Calculated properties

Sn4S5O [Cm] was studied in rev-vdW-DF2 (remark: doubtful: it includes the strain energy of another functional's geometry), where its energy of mixing ΔE_mix (reference states: Sn2O3 and Sn2S3, both in space group C2/m) equals 43.04 meV per atom.